First-principles data

DFT (r2SCAN) gives AuCdSb (F-43m) a theoretical density of 9.94 g/cm³, an energy relative to competing phases of 8 meV/atom, a cohesive energy E_c of 2.48 eV per atom and a N(E_F) of 0.24 per eV per atom.

DFT (r2SCAN) gives Ti₂Nb₃B₆ (Amm2, No. 38) a theoretical density of 6.33 g/cm³, an energy relative to competing phases of 8 meV/atom, a cohesive energy E_c of 6.91 eV per atom and a N(E_F) of 0.21 per eV per atom.

DFT (r2SCAN) predicts that Ag₈Au(BC₄N₄)₇(CN)₄ (Cm, No. 8) has a theoretical density of 2.22 g/cm³, an energy relative to competing phases of 598 meV/atom and a cohesive energy E_c of 5.48 eV per atom.

DFT (r2SCAN) gives Cr₂Ir (Fd3̄m, No. 227) a theoretical density of 13.50 g/cm³, an energy relative to competing phases of 212 meV/atom, a cohesive energy E_c of 4.65 eV per atom and a N(E_F) of 0.63 per eV per atom.

r2SCAN+rVV10 gives Co2Ge3Se3 (R-3) (no spin) a theoretical density of 6.74 g/cm³ and a cohesive energy E_c of 4.12 eV per atom. When CoGe1.5Se1.5 (alloy, cubic) is measured, the density is 6.65 g/cm³ (X-ray density).

DFT (r2SCAN) predicts that Sr₃Rh₂O₇ (Pbcn, No. 60) has a theoretical density of 6.15 g/cm³, an energy relative to competing phases of 10 meV/atom, a cohesive energy E_c of 5.05 eV per atom and a N(E_F) of 0.37 per eV per atom.

r2SCAN+rVV10 predicts that LiNdS2 (I41/amd) has a theoretical density of 4.00 g/cm³ and an energy relative to competing phases of 40 meV/atom.

DFT (r2SCAN) gives Cr3Si-type Ta₃Pt a theoretical density of 17.80 g/cm³, an energy relative to competing phases of -14 meV/atom, a cohesive energy E_c of 7.85 eV per atom and a N(E_F) of 1.23 per eV per atom.